Computed values

At the ωB97M-V/SMD//B3LYP-D4 level, aqueous Si-O scission with H$_{3}$PO$_{4}$ as the etching species (Si(OH)F$_{2}$-OSiH$_{3}$ cluster for SiO$_{2}$) (cluster-continuum, 1 added explicit waters, etchant at 1 M, addition–elimination via an adduct) (remark: this method missed its lab check; in ωB97M-V/SMD it lies below a neighboring minimum, so is no barrier from that side) shows a ΔG of TS1 for Si-O bond formation at 25 °C with respect to the separate reactants of 26.9 kJ mol⁻¹ and a G(TS2) − G(separated reactants) for H transfer at 25 °C of 50.2 kJ mol⁻¹.
According to PBE0-D3(BJ)/SMD//B3LYP-D4, aqueous Ge-Si scission with HF as the etching species (Ge(SiH$_{3}$)(OH)F-SiH$_{3}$ cluster for SiGe) (explicit solvation by 3 further H2O, 1 mol dm⁻³ etchant, by an associative mechanism) (remark: this method missed its lab check; in ωB97M-V/SMD it lies below a neighboring minimum, so is no barrier from that side) has a G(TS1) − G(separated reactants) for Ge–F bond formation with H transfer at 25 °C of 29.1 kJ mol⁻¹.